Computed values

Crystal & Symmetry & Method & Formation energy [eV per atom] \\
\hline
Ag$_2$Cu$_2$Cd$_2$SnGeSe$_8$ & C2 & PBEsol & -0.30 \\